{"compound": "monoclinic CaLaFeMoO6", "space_group": "No. 7", "method": "r²SCAN+U and HSE06", "largest shear thickness coupling k2 [%]": 0.4, "largest clamped film e31f [C/m²]": 0.51, "largest harvesting figure [GPa]": 1.0}
{"compound": "tetragonal MnSnRuO6", "space_group": "No. 102", "method": "PBEsol+U", "largest shear thickness coupling k2 [%]": 0.2, "largest clamped film e31f [C/m²]": 0.16, "largest harvesting figure [GPa]": 0.15}
{"compound": "rhombohedral Tl3AsSe3", "space_group": "No. 160", "method": "r²SCAN+rVV10 and r²SCAN", "largest shear thickness coupling k2 [%]": 5.1, "largest clamped film e31f [C/m²]": 0.46, "largest harvesting figure [GPa]": 1.0}
{"compound": "CsErSiS4", "space_group": "P212121", "method": "r²SCAN+rVV10 and r²SCAN", "largest shear thickness coupling k2 [%]": 0.0, "largest clamped film e31f [C/m²]": 0.04, "largest harvesting figure [GPa]": 0.03}
{"compound": "AlN", "space_group": "R3m", "method": "r2SCAN", "largest shear thickness coupling k2 [%]": 2.6, "largest clamped film e31f [C/m²]": 0.58, "largest harvesting figure [GPa]": 4.8}
{"compound": "rhombohedral ZnSe", "space_group": "No. 160", "method": "r2SCAN", "largest shear thickness coupling k2 [%]": 0.0, "largest clamped film e31f [C/m²]": 0.05, "largest harvesting figure [GPa]": 0.03}
{"compound": "orthorhombic Ba4GeSiS8", "space_group": "No. 26", "method": "r²SCAN+rVV10 and r²SCAN", "largest shear thickness coupling k2 [%]": 0.2, "largest clamped film e31f [C/m²]": 0.08, "largest harvesting figure [GPa]": 0.05}
{"compound": "Ba4GeP4", "space_group": "P-43n", "method": "r²SCAN+rVV10 and r²SCAN", "largest shear thickness coupling k2 [%]": 0.3, "largest clamped film e31f [C/m²]": 0.12, "largest harvesting figure [GPa]": 0.09}